Computed values

Q: What does HSE give for an N vacancy near the interface of SiO2 on the polar faces of GaN (5.9 Å into the GaN from interface 2, the N face, (000-1), of GaN against SiO2, at a site bonded to 4 Ga) (remark: one site in one model; this method missed its lab check)?
A: The transition level above valence band of GaN (+1/0) is 2.96 eV, the transition level below conduction band of GaN (+1/0) is 0.25 eV, the transition level above valence band of amorphous SiO2 (+1/0) is 4.03 eV, the transition level below conduction band of amorphous SiO2 (+1/0) is 3.44 eV, the transition level above valence band of GaN (0/-1) is 3.02 eV and the transition level below conduction band of GaN (0/-1) is 0.19 eV.